DFT results

At the DFT-HSE06 level, the Rh2Pd(0001) surface [P-3m1] (13.2 Å thick film) shows a work function of 5.10 eV. According to DFT (LDA), the TiCoGe2(100) surface [P4/nmm] (9.2 Å thick film) has a work function of 4.69 eV. According to DFT-r2SCAN, the La5PSe4(110) surface [I4/mmm] (9.0 Å thick film) has a work function of 2.38 eV. At the DFT-HSE06 level, the Ta8Pt(001) surface [Fmmm] (13.6 Å thick film) shows a work function of 4.81 eV.